Computed values

Y2Ir4GeSi3 (P-4m2)
functional: HSE
near-Fermi-level density of states (DOS, window half-width ≈ 0.4 eV): 0.381 states/eV per atom

Sc2S3 (Fddd)
functional: GAM
mean atomic volume: 21.9 Å³/atom

La2AsSe (I4_1/amd, no. 141)
functional: r²SCAN+SOC
mean atomic volume: 29.1 Å³/atom

Mo12PtGe3 (Pmmm), neutral Mo vacancy (site 3 of 5), 32-atom cell, from the pure elements
functional: HSE
remark: doubtful: it includes the strain energy of another functional's geometry
defect formation enthalpy ΔHf: 3.11 eV

BaSnBi2 (Cmcm), (110) surface, 9.0 Å film
functional: vdW-DF3-opt2
electron work function: 3.04 eV

AuKC2(110) surface (P4/mmm, no. 123), 12.0 Å film
functional: HSE12
valence band maximum below the vacuum level: 5.79 eV

Ga4Cu3La2Ge (P-4m2, no. 115), neutral Ge on the Cu site (4-fold site), 40-atom cell, from the pure elements
functional: PET-OMat-S (machine-learned potential)
defect formation enthalpy ΔHf: -0.14 eV

Al5Ni4Ta(110) surface (P4/mmm, no. 123), 4.0 Å film
functional: PET-OMat-S (machine-learned potential)
surface energy per unit area: 1.67 J m⁻²

Sc2As (P4/nmm), (101) surface, 13.9 Å film
functional: r²SCAN
surface energy per unit area: 1.66 J m⁻²

Ti2HfN2 (Immm, no. 71)
functional: SOGGA
near-Fermi-level density of states (DOS, window half-width ≈ 0.2 eV): 0.393 states/eV per atom

ThPbI6 (P-31c), Cl substituting for I, 1 in 24
functional: GGA-PBEsol
substitutional energy: -0.79 eV

Zn4Cu2Mg (I4/mmm, no. 139), In substituting for Mg, 1 in 4
functional: GGA-PBEsol
substitutional energy: 0.79 eV